Within DFT-HSE06, an N vacancy near the interface of pseudomorphic Al0.5Ga0.5N on GaN(0001) (1.5 Å into the Al0.5Ga0.5N from interface 2, the N face, (000-1), of GaN against Al0.5Ga0.5N, at a site bonded to 2 Al + 2 Ga) (remark: one site in one model; one charge is only metastable; this method missed its lab check; includes rebonding) is found to have an optical (vertical) defect level for charge -1 → 0, referenced to the valence band edge of GaN of 2.64 eV, a lattice relaxation energy following the vertical -1 → 0 transition of 0.80 eV and a configuration-coordinate difference ΔQ between the 0 and -1 charge states of 5.1 amu^½ Å. a Ga vacancy near the interface of HfO2 on GaN(0001) (6.1 Å into the GaN from interface 1, the Ga face, (0001), of GaN against HfO2, at a site bonded to 4 N) was studied in DFT-HSE06 (remark: one site in one model; a metastable level; the defect moves or rebonds away from this site; this method missed its lab check; includes rebonding), where its optical (vertical) defect level for charge +3 → +2, referenced to the valence band edge of GaN equals 2.25 eV, its lattice relaxation energy following the vertical +3 → +2 transition equals 1.13 eV, its optical (vertical) defect level for charge +2 → +3, referenced to the valence band edge of GaN equals 0.15 eV, its lattice relaxation energy following the vertical +2 → +3 transition equals 0.98 eV and its configuration-coordinate difference ΔQ between the +3 and +2 charge states equals 4.8 amu^½ Å. Within DFT-HSE06, interstitial O near the Al2O3/GaN(0001) interface (3.8 Å into a-Al2O3, interface 1 = Ga-face (0001) GaN in contact with Al2O3, 2 Al + 1 O bonding in the 0 charge state, 3 Al bonding in the -2 charge state) (remark: one site in one model; a metastable level; this method missed its lab check; includes rebonding) is found to have an optical (vertical) defect level for charge -1 → -2, referenced to the valence band edge of GaN of 3.37 eV, a lattice relaxation energy following the vertical -1 → -2 transition of 2.68 eV and a configuration-coordinate difference ΔQ between the -1 and -2 charge states of 7.4 amu^½ Å. Within DFT-HSE06, O vacancy close to the GaN(0001)/Al2SiO5 interface (1.1 Å into a-Al2SiO5 from interface 2, N-face GaN(000-1)/a-Al2SiO5, site bonded to 2 Al and 1 Si) (remark: one site in one model; a metastable level; a lower structure may be missing; this method missed its lab check; includes rebonding) is found to have an optical (vertical) defect level for charge +1 → +2, referenced to the valence band edge of GaN of 1.34 eV, a lattice relaxation energy following the vertical +1 → +2 transition of 1.73 eV and a configuration-coordinate difference ΔQ between the +2 and +1 charge states of 6.2 amu^½ Å.